DFT results

When Te_i in Ba2 Ca1 Te3 (P-3m1) is calculated with r²SCAN+rVV10 with HSE06 band edges, the unpaired electrons (charge +2) is 0.00, the unpaired electrons (charge +1) is 1 and the unpaired electrons (charge 0) is 0.00. We ran r²SCAN with HSE06 band edges on Mg on Sc's site in ScAlTeO6 (P-31c) (remark: further charges may be stable) and found that its unpaired electrons (charge 0) is 1 and its unpaired electrons (charge -1) is 0.00. When Zn_i in ordered Cd0.25Zn0.75Te (P-43m) is calculated with r²SCAN+rVV10 with HSE06 band edges, the unpaired electrons (charge +2) is 0.00, the unpaired electrons (charge +1) is 1 and the unpaired electrons (charge 0) is 0.00. When Al on Ge's site in PdGeSeS2 (C2/m) is calculated with r²SCAN+rVV10 with HSE06 band edges, the unpaired electrons (charge 0) is 1 and the unpaired electrons (charge -1) is 0.00. When v_Sc in wolframite-type ScTaO4 is calculated with r²SCAN with HSE06 band edges (remark: further charges may be stable), the unpaired electrons (charge +2) is 1, the unpaired electrons (charge +1) is 0.00 and the unpaired electrons (charge -3) is 0.00. When K_Ba in Ba3 S5 Ti1 (I4/mcm) (site 8h at 0.16 0.66 0) is calculated with r²SCAN+rVV10 with HSE06 band edges, the unpaired electrons (charge +1) is 0.00, the unpaired electrons (charge 0) is 1 and the unpaired electrons (charge -1) is 0.00. When N_S in spinel ZnAl2S4 is calculated with r²SCAN with HSE06 band edges (remark: further charges may be stable), the unpaired electrons (charge +1) is 0.00, the unpaired electrons (charge 0) is 1 and the unpaired electrons (charge -1) is 0.00. We ran r²SCAN+rVV10 with HSE06 band edges on H_i in Au2 O7 Se2 (Pba2) and found that its unpaired electrons (charge +1) is 0.00, its unpaired electrons (charge 0) is 1 and its unpaired electrons (charge -1) is 2.